First-principles data

Crystal, Space group, Theory, B_0 [GPa]
Lu4ScCd5, No. 123, PET-OMat-S (machine-learned potential), 61
Nb3VCr2Co2, No. 63, PET-OMat-S (machine-learned potential), 186